- CH3C(O)NCH2 adsorbed on Cu(111): rev-vdW-DF2 shortest C-Cu distance (adsorbate C, surface Cu) 2.02 Å, shortest N-Cu distance (adsorbate N, surface Cu) 2.05 Å, shortest O-Cu distance (adsorbate O, surface Cu) 2.04 Å, largest C-N bond length inside the adsorbate 1.45 Å, adsorbate C–C bond length 1.50 Å, intra-adsorbate C–O bond length 1.26 Å